| Crystal | Space group | Case | Functional | Result |
|---|---|---|---|---|
| TiSi2O6 | C2/c | - | r2SCAN+rVV10 | mean surface energy of the equilibrium morphology 1.02 J/m²; area fraction of the dominant facet family in the Wulff shape 48 %; equilibrium morphology flatness 1.04; elongation of the equilibrium morphology 1.49; sphericity of the Wulff shape 0.85; formation energy E_f of 5 nm NPs -3.041 eV per atom |
| chalcopyrite CaGeN2 | - | - | r2SCAN+rVV10 | bulk modulus B 129 GPa |
| AlGeSe | R-3m | - | DD-r2SCANH with spin-orbit coupling | theoretical E_gap 1.7 eV |
| SrO2 | Immm | - | HSE06 | bandgap calculated with spin–orbit coupling (SOC) 4.25 eV |
| InAl3As4 | P-43m | Ge on As's site | the study of a defect (r2SCAN, along one configuration coordinate) | Huang–Rhys parameter S of the defect center 8.2; room-temperature linewidth of the acceptor emission band 0.27 eV |
| W2CuAl5 | P4/mmm | - | r2SCAN+rVV10 | elongation of the equilibrium morphology 1.04; equilibrium morphology flatness 1; mean surface energy of the equilibrium morphology 2.31 J/m²; formation energy E_f of 5 nm NPs 0.109 eV per atom; sphericity of the Wulff shape 0.94 |
| TlBC4N4 | I41/a | gap: HSE06 | the Bethe-Salpeter equation (on r2SCAN's bands) | BSE binding energy of the lowest singlet exciton 1.535 eV; offset above S1 of the lowest singlet exciton that is not optically dark 0.000 meV |
| PdSnS | P213 | - | r2SCAN+rVV10 | theoretical E_gap 0.2 eV |
| Ni6GeSi | P4/mmm | (111) surface, no spin | r²SCAN | specific surface energy 2.2 J/m² |
| SnGe2O6 | C2/c | - | r2SCAN, from the elastic constants | longitudinal sound velocity vl (polycrystalline average) 5.38 km s⁻¹; polycrystalline transverse sound velocity 3.18 km s⁻¹; Debye temperature (TD) derived from the elastic tensor 441 K |
| Cu2CdTiSeS3 | Cm | - | r²SCAN | enthalpy of formation -0.8 eV per atom |
| LuWN2 | P63/mmc | neutral N vacancy (V_{N}) | r²SCAN | net magnetic moment of the vacancy supercell relative to the pristine supercell 0.00 μ_B |